First-principles data

r2SCAN gives a neutral Co-on-Al antisite defect (next to 10 Al and 1 Fe) in Al12 Co1 Fe1 in Amm2 (simulation box of 28 atoms) a DOS near EF (about ±0.4 eV) of 0.331 states/eV per atom.
PBEsol predicts that a neutral Ca monovacancy in Ca1 Co1 Ga6 in P4/mmm (simulation box of 32 atoms) has a DOS near EF (about ±0.4 eV) of 0.461 states/eV per atom.
r2SCAN predicts that Gd on the Y site in La1 P2 Y1 in P4/mmm (site fraction 1/8) has a DOS near EF (about ±0.4 eV) of 0.092 states/eV per atom, a spin polarisation near the Fermi level of 3.11 %, a net spin magnetization integrated over the cell of 6.997 μ_B and a largest atomic spin magnetic moment of 7.062 μ_B.
PBEsol+DMFT gives Ti2BrI5 in Amm2 a largest persistent d-electron local moment in the paramagnet of 0.869 μ_B and a largest instantaneous d-shell moment m_inst of 1.547 μ_B.
LDA gives the Ir2 Pd3 (10-11) surface in R-3m (film thickness 9.4 Å) (remark: doubtful: it includes the strain energy of another functional's geometry) a specific surface energy of 2.84 J m-2.
GAM gives A15 Mo3Pt in Pm-3n (remark: doubtful: it includes the strain energy of another functional's geometry) a ΔEf of -0.02 eV/atom.
r2SCAN gives a neutral H interstitial in Be12 Pd1 in I4/mmm (simulation box of 52 atoms) a maximum displacement of a host atom from its unrelaxed position of 0.232 Å.
PBEsol predicts that Pb substituting for Sn in PdAu6Sn in P-6m2 (1 in 6) has a ΔE_sub of 0.66 eV.
r²SCAN+D3(BJ) predicts that a 2D sheet of α-titanium trichloride (1-layer-thick film) has a separation of the outermost nuclei along the surface normal of 2.780 Å.
PBEsol predicts that Lu on the Y site in Y2Mo2O7 pyrochlore (site fraction 1/8) has a ΔE_sub of 0.36 eV.
MS-PBEl predicts that Co on the Rh site in Al3 Mg2 Rh1 in R-3m (site fraction 1/4) has a DOS near EF (about ±0.4 eV) of 0.364 states/eV per atom.
PBEsol gives Al5 Cu1 Rh4 in P4/mmm a lowest optical phonon frequency at Γ (imaginary shown as negative) of 78.65 cm^-1.
Hartree-Fock predicts that La2Bi2O4TeSe in Pm (remark: doubtful: it includes the strain energy of another functional's geometry) has a formation energy referenced to the P21/m phases of LaBiO2Se and LaBiO2Te of 13.87 meV per atom.
r2SCAN gives a neutral Sn monovacancy in Ga1 N2 Sn1 Zr4 in P-6m2 (simulation box of 32 atoms) a DOS near EF (about ±0.4 eV) of 0.434 states/eV per atom.
HSEsol predicts that the ordered Cd0.5Hg0.5S0.25Te0.75 (11-20) surface in R3m (film thickness 11.2 Å) has a VBM depth below vacuum of 5.68 eV.
r2SCAN gives a neutral Ga-on-Ir antisite defect (8-fold site) in Ga2 Ir3 La3 in P21/m (32 atoms per supercell, pure elements as reference) an E_f of 0.55 eV.
PET-OMAD-S (machine-learned potential) gives Hf4Zr2GaBi2 in Amm2 a ΔEf of -0.40 eV/atom.
HSE06 predicts that Ir7 Ta1 in Fm-3m has a DOS near EF (about ±0.4 eV) of 0.556 states/eV per atom.
r2SCAN predicts that As substituting for Ge (site 1 of 4) in Zr5Ti5Ge6 in Amm2 (1 in 12) has a DOS near EF (about ±0.4 eV) of 0.594 states/eV per atom.
r2SCAN predicts that a (001) thin film of Al2 Au2 Cu3 (ca. 13 Å thick, in the ordered crystal's own setting) has a theoretical electronic band gap of 0.00 eV.
PBEsol predicts that Ag1 Au2 Bi2 Fr1 K2 in C2/m has an isotropic shear modulus μ (Hill approximation) of 11.09 GPa, a Young's modulus E in the Hill approximation of 28.17 GPa, a highest zone-center phonon frequency of the computed cell of 169.0 cm^-1, a formation energy referenced to the R-3m phases of FrK2Au3Bi2 and FrK2Ag3Bi2 of -5.999 meV per atom, a polycrystalline Poisson's ratio ν (Hill average) of 0.270 and a polycrystalline P-wave velocity of 2.119 km s⁻¹.
HSE06 predicts that a neutral H monovacancy (2-fold site) in Cu2 F2 H3 K1 O8 P2 in C2/m (simulation box of 36 atoms) has a net spin magnetization integrated over the cell of 5 μ_B and a largest atomic spin magnetic moment of 0.861 μ_B.
PBEsol predicts that a neutral Ru-on-P antisite defect in P2 Ru2 Sr1 in I4/mmm (simulation box of 25 atoms) has a DOS near EF (about ±0.4 eV) of 0.623 states/eV per atom.
LDA gives Ir2AuZn3 in P2/m a DOS near EF (about ±0.4 eV) of 0.241 states/eV per atom.